Within r2SCAN+rVV10, AlPtCaBa (space group R3m) is found to have a mean Bader atomic volume of barium of 40.8 Å³, a mean Bader atomic volume of calcium of 29.4 Å³, a mean Bader atomic volume of platinum of 45.2 Å³ and a mean Bader atomic volume of aluminum of 15.3 Å³.

Sc4SbPSe2 (space group P2/m) was studied in DFT (r2SCAN), where its mean Bader atomic volume of scandium equals 11.5 Å³, its mean Bader atomic volume of antimony equals 34.8 Å³, its mean Bader atomic volume of phosphorus equals 29.0 Å³ and its mean Bader atomic volume of selenium equals 30.4 Å³.

Within DFT (r2SCAN), Ba3In4Al2 (space group C2/m) is found to have a mean Bader atomic volume of barium of 31.7 Å³, a mean Bader atomic volume of indium of 40.6 Å³ and a mean Bader atomic volume of aluminum of 27.0 Å³.

Within DFT (r2SCAN), Zn17HfMg (space group R3m) is found to have a mean Bader atomic volume of magnesium of 7.1 Å³, a mean Bader atomic volume of hafnium of 17.0 Å³ and a mean Bader atomic volume of zinc of 15.2 Å³.

potassium periodate (KIO4) (space group I4_1/a) was studied in DFT (r2SCAN), where its mean Bader atomic volume of potassium equals 19.4 Å³, its mean Bader atomic volume of iodine equals 11.8 Å³ and its mean Bader atomic volume of oxygen equals 17.9 Å³.

C4H7CdIN2OS2 (space group P2_1/c) was studied in r2SCAN+rVV10, where its mean Bader atomic volume of iodine equals 46.9 Å³.

C11H14N2O (space group C2/c) was studied in r2SCAN+rVV10, where its mean Bader atomic volume of carbon equals 8.6 Å³, its mean Bader atomic volume of hydrogen equals 6.3 Å³, its mean Bader atomic volume of oxygen equals 17.4 Å³ and its mean Bader atomic volume of nitrogen equals 22.7 Å³.

CuPt6Co5 (space group Cmmm) was studied in DFT (r2SCAN), where its mean Bader atomic volume of cobalt equals 10.0 Å³, its mean Bader atomic volume of platinum equals 16.8 Å³ and its mean Bader atomic volume of copper equals 10.2 Å³.

Within DFT (r2SCAN), La6Pt2N (space group P21/c) is found to have a mean Bader atomic volume of lanthanum of 28.2 Å³, a mean Bader atomic volume of platinum of 35.5 Å³ and a mean Bader atomic volume of nitrogen of 15.1 Å³.

Sn3PdLa (space group Pmn2_1) was studied in DFT (r2SCAN), where its mean Bader atomic volume of lanthanum equals 24.0 Å³, its mean Bader atomic volume of palladium equals 22.8 Å³ and its mean Bader atomic volume of tin equals 27.7 Å³.

Al2Cs2Si3O10 (space group Fdd2) was studied in DFT (r2SCAN), where its mean Bader atomic volume of cesium equals 37.2 Å³, its mean Bader atomic volume of aluminum equals 3.5 Å³, its mean Bader atomic volume of silicon equals 2.7 Å³ and its mean Bader atomic volume of oxygen equals 18.2 Å³.

TmRh4B4 (space group Ccce) was studied in DFT (r2SCAN), where its mean Bader atomic volume of thulium equals 13.4 Å³, its mean Bader atomic volume of rhodium equals 14.8 Å³ and its mean Bader atomic volume of boron equals 7.7 Å³.